Compound, System, Method, Remark, ⁶⁷Zn quadrupolar coupling constant C_Q [MHz]
amorphous InGaZnO4 quenched at 270 K/ps, "Zn atom (bonded to 4 O at 1.90 to 2.01 Å) (the lower in coupling of 2 such), melt-quench model no. 5, without defects", HSE06 on r2SCAN geometries, such values missed their lab check; a learned potential made the glass, -18.4